## SnSi2C3 (P3m1, trigonal)
rVV10 results
formation enthalpy: 0.56 eV/atom

## germanium carbide (P6_3/mmc, hexagonal)
r2SCAN+D3(BJ) results
formation enthalpy: 0.82 eV/atom

## Ni2CuSn (Fm-3m, cubic)
r2SCAN results
formation enthalpy: -0.12 eV/atom

## 15R-zinc monosulfide, initial symmetry R3m, configuration 2
TPSS results
remark: doubtful: it includes the strain energy of another functional's geometry
formation enthalpy: -0.78 eV/atom
measured: ZnS (zinc blende, F-43m): formation enthalpy = -49.2 kcal/mol (298 K)

## YAlB2N4 (P-6m2, hexagonal)
MACE-MPA-0 (machine-learned potential) results
remark: doubtful: it includes the strain energy of another functional's geometry
formation enthalpy: 0.42 eV/atom

## D022 titanium trialuminide (I4/mmm, tetragonal)
PBE results
formation enthalpy: -0.42 eV/atom
measured: formation enthalpy = -142.3 kJ/mol (γ)

## Mo4Cr2CN (P-3m1, trigonal)
TPSS results
remark: doubtful: it includes the strain energy of another functional's geometry
formation enthalpy: 0.20 eV/atom

## Sr3B2V3O12 (P-62m, hexagonal)
PBE+U results
formation enthalpy: -2.89 eV/atom